DFT results

At the DD-PBE0 on HSE06 geometries level, S on O's site next to a vacancy of O in wurtzite ZnO [P63mc] (charge +1, spin 1/2, about Cs symmetry, nucleus: Zn with 2 O at 1.93 Å and 1 S at 2.24 Å, with the most spin) (remark: this charge is never the stable one) shows a zinc-67 nuclear quadrupole coupling constant (NQCC) of 32.5 MHz and a Voronoi spin population of the atom of 0.195 electrons.

According to r2SCAN, Zr on Ru's site in Ru2Al3 [I4/mmm] has a net Bader charge of zirconium of 1.12 e, a magnetic moment on the Zr atom of 0 μ_B, a relaxation volume of 12.0 Å^3, a shortest zirconium-ruthenium distance of 2.61 Å and a shortest zirconium-aluminum distance of 2.76 Å.

At the RPBE level, titanium trialuminide [I4/mmm] (D0₂₂, uniaxial tension along [001], other stresses relaxed) (remark: not checked against measurements; in r2SCAN an instability sets in before the peak) shows an engineering strain corresponding to the ideal tensile strength of 27.5 %.

At the r2SCAN with semicore states level, an O atom (bonded to 2 In and 2 Zn at 1.99 to 2.28 Å) in amorphous In-Ga-Zn-O (In:Ga:Zn = 2:1:3) (pristine structure from quench run 4) (remark: such values missed their lab check; a learned potential made the glass) shows a NQCC C_Q for ¹⁷O of 2.82 MHz.